Computed values

r²SCAN+D3(BJ) predicts that TiReS2Te2 (space group P3m1) has a density of 6.857 g/cm³, a mean distance to the nearest neighbour of 2.514 Å, a lattice constant a of 3.483 Å, a lattice constant c of 12.75 Å and a mean distance from the Re site to its 6 nearest neighbours of 2.547 Å.
r²SCAN+rVV10 gives Cu4Ni2Y (space group I4/mmm, tetragonal) a volume of 13.1 Å³/atom.